Calculated properties

crystal	symmetry	system	functional	remark	result
Cu$_4$Hg$_2$SiGeS$_8$	Pm, monoclinic	-	BEEF-vdW	doubtful: it includes the strain energy of another functional's geometry	formation energy per atom -0.35 eV atom⁻¹
Rh$_2$In$_2$Sn	P$\bar{3}$m1, trigonal	(0001) biaxial strain, ε = -3%	r²SCAN	-	unit-cell parameter a 4.325 Å; length of lattice vector c 5.734 Å; crystal density 9.905 g/cm³; mean nearest-neighbor separation 2.696 Å; minimum first-shell distance around Rh 2.638 Å; largest Rh–ligand distance in the first coordination shell 3.021 Å
SrNa6F8	R-3	on the lattice of SrAg6F8	B3LYP	-	computed E$_{gap}$ 7.56 eV
YAlF$_6$	Fm$\bar{3}$m, cubic	(001) biaxial strain, ε = +3%	BLYP	without LO-TO splitting	highest optical phonon frequency at Γ 586 cm-1
KSiH$_3$	P2$_1$/m, monoclinic	-	WC	-	formation energy per atom -0.21 eV atom⁻¹
Ba5Se4Te	Immm	on the lattice of Pb5Se4Te	HSE	-	computed E$_{gap}$ 1.80 eV
Ba$_2$ZrNbO$_6$	Fm$\bar{3}$m, cubic	-	optB88-vdW	-	formation energy per atom -3.44 eV atom⁻¹
Zn7S3Te4	Imm2	+1.5% shear strain between [001] and [100]	r²SCAN	-	lowest Γ-point phonon frequency excluding acoustic modes (imaginary reported as negative) 38.08 cm-1
BaPtInSn$_2$	Imm2, orthorhombic	(001) biaxial strain, ε = +1.6%	rev-vdW-DF2	-	density of states N(E) averaged over approximately E$_F$ ± 0.2 eV 0.442 states/eV per atom; energy relative to the unstrained structure 3.491 meV per atom; average in-plane stress (tensile positive) 1.176 GPa
B$_{12}$SiC	R3m, rhombohedral	-	HSE	-	computed E$_{gap}$ 0.00 eV
CrB-type ZrPd	-	-	PET-OMAD-S (machine-learned potential)	-	average volume per atom 18.5 Å³/atom
CdGaAsTe	R3m, rhombohedral	-	MACE-MPA-0 (machine-learned potential)	-	average volume per atom 30.0 Å³/atom